Within r2SCAN, orthorhombic MnFe5 [Cmmm, #65] is found to have a G of 70 GPa and a Young's modulus of elasticity of 182 GPa.